DFT results

At the HSE level, a neutral phosphorus-site vacancy in Ag1 Na2 O4 P1 [I-42m] (32-site supercell, all Δμ = 0 relative to the elemental phases) (remark: doubtful: it includes the strain energy of another functional's geometry) shows a formation energy of 13.47 eV.